Computed values

When the gas-phase dissociation ScCl3(PMe3)⁺ → ScCl2(PMe3)⁺ + Cl is calculated with ωB97M-V//ωB97X-D3(BJ) (remark: not checked against measurements), the energy change on dissociation at 0 K is 2.29 eV. When the gas-phase dissociation AsMe2(OSiMe3)⁺ → AsMe2⁺ + OSiMe3 is calculated with ωB97M-V//ωB97X-D3(BJ) (remark: not checked against measurements), the energy change on dissociation at 0 K is 3.54 eV.